Calculated properties

formula & symmetry & case & method & remark & result \\
\hline
Cd3Zn3SeTe5 & P3m1 & at 2 GPa & DFT-r2SCAN & - & average volume per atom 30 Å^3/atom \\
Zn4MgSe3Te2 & R3m & - & r2SCAN+rVV10 & - & average volume per atom 26 Å^3/atom \\
ZnHg2Cd3S6 & P3m1 & - & DFT-HSE06 & - & heat of formation -0.6 eV atom⁻¹ \\
AlIn2ScN4 & Cmmm & under uniaxial strain of -3% in the [001] direction, other dimensions fixed & revTPSS & - & calculated band-gap energy 1.1 eV \\
Hf2N2O & I4/mmm & - & DFT-r2SCAN & - & lowest q = 0 optical phonon frequency ν_opt (minus sign if imaginary) 169.9 cm⁻¹; lattice thermal conductivity at 300 K, averaged over x, y and z 28.14 W m-1 K-1; phonon thermal conductivity along the c-axis at 300 K 20.16 W m-1 K-1; mean κ_lat of the monoisotopic crystal at T = 300 K 28.28 W m-1 K-1 \\
PrSeF & P4/nmm & - & SevenNet-l3i5 (machine-learned potential) & - & Hill-averaged shear modulus GH 38.28 GPa; Hill-averaged Young's modulus 100.7 GPa; C11 146.3 GPa; C12 71.29 GPa; C13 69.29 GPa; C33 112.9 GPa \\
AgHg3 & Cmmm & - & DFT-r2SCAN & without LO-TO splitting & highest optical phonon frequency at Γ 122 cm⁻¹ \\
vanadium disulfide (VS2) & P63mc & - & DFT (LDA) & doubtful & average volume per atom 16 Å^3/atom \\